Simulation summary

Calculations on the ligand transfer F* + SiHCl(CH3)2 → Cl* + SiHF(CH3)2, which hands Cl to a top Cd atom (originally bonded to 7 F) on (111)-oriented CdF2 surface (1.50 nm² supercell) with transition-state theory on rev-vdW-DF2//r2SCAN+rVV10 (remark: r2SCAN+rVV10 missed its lab check on barriers) yield a common logarithm of the reaction frequency per free site in s⁻¹ at 150 °C, gas supplied at 1 Torr of 1.7, a common logarithm of the reaction frequency per free site in s⁻¹ at 250 °C, gas supplied at 1 Torr of 1.6, a common logarithm of the reaction frequency per free site in s⁻¹ at 350 °C, gas supplied at 1 Torr of 1.5, a log10 k (k in s⁻¹) at 150 °C, starting from the adsorbed state of 8.8, a log10 k (k in s⁻¹) at 250 °C, starting from the adsorbed state of 9.4 and a log10 k (k in s⁻¹) at 350 °C, starting from the adsorbed state of 9.8.